{"compound": "HfCuZn", "space_group": "P6̄m2", "system": "neutral copper-on-hafnium antisite (Cu_Hf), vs. pure elements, 36 atoms/cell", "method": "MACE-MPA-0 (machine-learned potential)", "E_f [eV]": 1.24}